Computed values

With PBE0-D3(BJ) on r2SCAN+rVV10 geometries, we obtain for the reaction Si-O + HF → Si-F + H-O of one molecule with one Si-O bond in F-doped silicon oxide (SiOF) with 7 at.% F (amorphous Si$_{36}$F$_8$O$_{68}$ model) (one Si–O–Si linkage of 122° picked for low TS energy, reacting bond 1.62 Å, with 1 F and 3 O on the attacked Si and 2 Si on the leaving O) (remark: the glass is a bond-switching model) a calculated Γ-point band gap of the cell before the molecule is introduced of 8.41 eV and a calculated zone-center band gap of the supercell with the intact molecule next to the reaction site of 8.37 eV.

With PBE0-D3(BJ) on r2SCAN+rVV10 geometries, we obtain for the reaction Al-O + HF → Al-F + H-O of one molecule with one Al-O bond in HfAl$_2$O$_5$ (amorphous) (one scissile bond of 1.85 Å selected for a low-lying transition state, with 5 O around the target Al and 3 Al around the leaving O, whose other bonds are at 95° and 125° to it) (remark: a learned potential made the glass) a calculated Γ-point band gap of the cell before the molecule is introduced of 6.43 eV.

Calculations on the reaction Si-O + CH3OH → Si-OCH3 + H-O of one molecule with one Si-O bond in SiO$_2$ (amorphous) (attack at the Si of one SiO4 unit, 1.63 Å bond taken as typical, leaving O shared by 2 Si with a bridging angle of 126°) with PBE0-D3(BJ) on r2SCAN+rVV10 geometries (remark: a learned potential made the glass) yield a calculated Γ-point band gap of the cell before the molecule is introduced of 8.25 eV, a calculated zone-center band gap of the supercell with the intact molecule next to the reaction site of 6.82 eV and a calculated Γ-point band gap of the product supercell of 7.79 eV.

With r2SCAN+rVV10, we obtain for the reaction In-O + H2O → In-OH + H-O of one molecule with one In-O bond in InGaZnO$_4$ (amorphous) (site: one bond selected for low TS energy, length: 2.12 Å, attacked In neighbours: 6 O, leaving O neighbours: 1 Zn + 2 In, angles to the bond at O: 116°, 138°) (remark: a learned potential made the glass; the attacked bond doesn't fully break) a calculated Γ-point band gap of the cell at the transition state of 1.43 eV and a calculated Γ-point band gap of the product supercell of 1.33 eV.

With PBE0-D3(BJ) on r2SCAN+rVV10 geometries, we obtain for the reaction Ta-N + HF → Ta-F + H-N of one molecule with one Ta-N bond in Ta$_3$N$_5$ (amorphous) (one scissile bond of 2.11 Å selected for a low-lying transition state, with 7 N around the target Ta and 3 Ta around the leaving N, whose other bonds are at 91° and 138° to it) (remark: a learned potential made the glass) a calculated Γ-point band gap of the cell before the molecule is introduced of 2.97 eV.

With PBE0-D3(BJ) on r2SCAN+rVV10 geometries, we obtain for the reaction Si-CH3 + H2O → Si-OH + CH4 of one molecule with one Si-CH3 bond in OSG (SiCOH) with one methyl group per Si atom (modeled as Si$_{22}$C$_{22}$O$_{33}$H$_{66}$) (for one 1.83 Å Si–C bond selected for low product energy, attacked Si coordinated by 3 O and 1 C, leaving C by 3 H and 1 Si, at 108°, 111° and 113° to the breaking bond) (remark: the glass is a bond-switching model) a calculated Γ-point band gap of the cell before the molecule is introduced of 7.66 eV, a calculated zone-center band gap of the supercell with the intact molecule next to the reaction site of 7.62 eV, a calculated Γ-point band gap of the cell at the transition state of 7.43 eV and a calculated Γ-point band gap of the product supercell of 7.62 eV.

Calculations on the reaction Si-O + HF → Si-F + H-O of one molecule with one Si-O bond in Al$_2$SiO$_5$ (amorphous) (at one 1.58 Å bond of the attacked SiO4 unit, selected for low transition-state energy, the leaving O bridging 1 Si and 1 Al at an angle of 142°) with PBE0-D3(BJ) on r2SCAN+rVV10 geometries (remark: a learned potential made the glass; the attacked bond doesn't fully break) yield a calculated Γ-point band gap of the product supercell of 6.48 eV.

With PBE0-D3(BJ) on r2SCAN+rVV10 geometries, we obtain for the reaction Si-Si + HF → Si-F + H-Si of one molecule with one Si-Si bond in silicon-rich hydrogenated amorphous silicon nitride (SiN:H) with 13% H (modelled as Si52N56H16) (at one 2.56 Å bond picked for a low transition state, with the attacked Si bonded to 1 H, 2 N and 1 Si, and the leaving Si to 1 N and 3 Si at angles of 89°, 118° and 126° to the bond) (remark: the glass is a bond-switching model) a calculated Γ-point band gap of the cell before the molecule is introduced of 4.08 eV, a calculated zone-center band gap of the supercell with the intact molecule next to the reaction site of 4.07 eV and a calculated Γ-point band gap of the product supercell of 4.12 eV.